Q: What does r2SCAN meta-GGA give for a neutral Nb-site vacancy (VNb) in TaNbO₄ in C2/m, monoclinic?
A: The change in net magnetic moment per vacancy is 1 μB.

Q: What does r2SCAN meta-GGA give for the (116) face of Pd₅Ag₂Bi in I4/mmm, tetragonal?
A: The E_vac − EF is 4.63 eV.

Task: estimate the r²SCAN+rVV10 result for PNF₂ in Cmc2₁, orthorhombic.
Answer: formation energy -1.97 eV per atom

Task: estimate the HSE06 hybrid DFT result for SrGeO₂ in Pmmn, orthorhombic.
Answer: calculated minimum direct band gap 2.88 eV and calculated band gap with SOC 2.88 eV

Task: estimate the r²SCAN+U result for LiTl₂Er₂W₄O₁₆ in P1, triclinic.
Answer: density 8.93 g/cm^3 and signed distance to the hull of all other phases (positive above) 63 meV per atom

Q: What does HSE06 hybrid DFT give for Rb₂LiScCl₆ in Fm-3m, cubic?
A: The calculated band gap is 5.35 eV.

Task: estimate the r2SCAN meta-GGA result for the (100) face of La₃IrPt in C2/m, monoclinic.
Answer: E_vac − EF 2.64 eV

Q: What does HSE06 hybrid DFT give for InTa3O9 in P21/m?
A: The calculated band gap is 4.50 eV.